{"formula": "film of zirconium(0001) on anti-CdI2-type tantalum hemicarbide (011̄2)", "xc": "r²SCAN+rVV10", "work of separation [J/m²]": 4.05, "work of adhesion (at most twice the metal's surface energy) [J/m²]": 3.90, "contact angle [degrees]": 0, "spacing [Å]": 1.84}
{"formula": "orthorhombic SrSn(010)/orthorhombic copper monotelluride (001)", "xc": "r²SCAN+rVV10", "work of separation [J/m²]": 0.89, "shortest distance across [Å]": 3.20, "contact potential [eV]": -2.57}
{"formula": "orthorhombic YGe₃(010)/hexagonal indium nitride (101̄0)", "xc": "r²SCAN+rVV10", "remark": "this method failed a lab check: work of separation", "work of separation [J/m²]": 2.16}
{"formula": "tetragonal CoPt(001)/titanium dioxide (112) [I4₁/amd]", "xc": "r²SCAN+rVV10", "remark": "this method failed a lab check: work of separation", "work of separation [J/m²]": 1.59}